Computed values

When VW2Si6 in C222 is calculated with LDA, the electronic DOS in a window of about ±0.4 eV centered on the Fermi energy is 0.279 states/eV per atom.

We ran optB86b-vdW on the Cu_{Ge}× defect in GaCu₂CaGe in Imm2 (25-site supercell) and found that its electronic DOS in a window of about ±0.4 eV centered on the Fermi energy is 0.417 states/eV per atom.